First-principles data

1. quartz (silica) (P3₂21, trigonal), nearest-neighbor C_Si–Cuᵢ pair, charge +1, C2 symmetry, atom: the defect's C, with 4 O as neighbours: r2SCAN (remark: the structure may be metastable in r2SCAN) single-atom spring constant k_max along the stiffest direction with all other atoms clamped 47.1 eV/Å², self-force constant along the middle principal axis with the rest of the lattice frozen 38.2 eV/Å², lowest eigenvalue of the single-atom Hessian (all other atoms frozen) 30.8 eV/Å²
2. sapphire (alumina), nearest-neighbor C_Al–Si_Al pair, charge +2, C3 symmetry, atom: the defect's Si, with 6 O as neighbours: r2SCAN single-atom spring constant k_max along the stiffest direction with all other atoms clamped 28.9 eV/Å², self-force constant along the middle principal axis with the rest of the lattice frozen 28.9 eV/Å², lowest eigenvalue of the single-atom Hessian (all other atoms frozen) 23.4 eV/Å²
3. HfZrO4 (Pc), Ga on Hf's site next to N on O's site, polar orthorhombic phase, Hf and Zr in alternate (001) planes, charge +2, at a 4-fold site of O, C1 symmetry, atom: the defect's N, with 2 O, 1 Ga and 2 Zr as neighbours: r2SCAN single-atom spring constant k_max along the stiffest direction with all other atoms clamped 32.0 eV/Å², self-force constant along the middle principal axis with the rest of the lattice frozen 18.5 eV/Å², lowest eigenvalue of the single-atom Hessian (all other atoms frozen) 16.9 eV/Å²
4. baddeleyite-type hafnium oxide, nearest-neighbor Vac_Hf–Hᵢ pair, charge -1, at a 3-fold site of O, C1 symmetry, atom: the defect's O, with 1 O and 2 Hf as neighbours: r2SCAN (remark: the structure may be metastable in r2SCAN; the structure changed as it relaxed) single-atom spring constant k_max along the stiffest direction with all other atoms clamped 30.1 eV/Å², self-force constant along the middle principal axis with the rest of the lattice frozen 17.9 eV/Å², lowest eigenvalue of the single-atom Hessian (all other atoms frozen) 4.54 eV/Å²
5. diamond cubic silicon, nearest-neighbor C_Si–Zn_Si pair, charge -1, Cs but nearly C3v symmetry, atom: the defect's C, with 3 Si and 1 Zn as neighbours: r2SCAN single-atom spring constant k_max along the stiffest direction with all other atoms clamped 16.7 eV/Å², self-force constant along the middle principal axis with the rest of the lattice frozen 16.1 eV/Å², lowest eigenvalue of the single-atom Hessian (all other atoms frozen) 10.6 eV/Å²
6. zincite (zinc oxide), nearest-neighbor N_O–N_O pair, charge +2, C1 symmetry, atom: one of the defect's two N, with 1 N and 2 Zn as neighbours: r2SCAN (remark: the structure may be metastable in r2SCAN; the structure changed as it relaxed) single-atom spring constant k_max along the stiffest direction with all other atoms clamped 129.7 eV/Å², self-force constant along the middle principal axis with the rest of the lattice frozen 3.03 eV/Å², lowest eigenvalue of the single-atom Hessian (all other atoms frozen) 2.43 eV/Å²
7. 4H-SiC (P63mc), Al on Si's site next to O on C's site, 4H polytype, charge -1, C1 symmetry, atom: the defect's O, with 2 Si and 1 Al as neighbours: r2SCAN (remark: the structure may be metastable in r2SCAN) single-atom spring constant k_max along the stiffest direction with all other atoms clamped 24.9 eV/Å², self-force constant along the middle principal axis with the rest of the lattice frozen 16.8 eV/Å², lowest eigenvalue of the single-atom Hessian (all other atoms frozen) 7.33 eV/Å²
8. wurtzite AlN (P63mc), O on N's site next to Zr on Al's site, charge 0, Cs symmetry, atom: the defect's O, with 3 Al and 1 Zr as neighbours: r2SCAN (remark: the ground state's spin is unsure) single-atom spring constant k_max along the stiffest direction with all other atoms clamped 22.5 eV/Å², self-force constant along the middle principal axis with the rest of the lattice frozen 16.5 eV/Å², lowest eigenvalue of the single-atom Hessian (all other atoms frozen) 7.56 eV/Å²